Computed values

a-InGaZnO4, Ga atom (with a share of the trapped electrons; neighbours O at 1.88, 1.99, 2.09 and 2.11 Å; nearest metal Zn at 2.41 Å; 4.67 Å from the defect) at interstitial H (charge -1; as a hydroxyl; nearest metals Zn at 2.5 Å, Zn at 2.6 Å, In at 2.6 Å, In at 2.8 Å and Ga at 2.9 Å) / r2SCAN ΔSCF (remark: not checked against measurements; a learned potential made the glass; metals trap two of the electrons, and in HSE06 such forms are almost never as stable as charge +1; includes a lasting rearrangement of the glass; without the cell's charged background, about 0.2 eV higher per unit of positive charge) / core-level Ga 2p binding-energy shift (relative to its element's mean in the defect-free film): -0.58 eV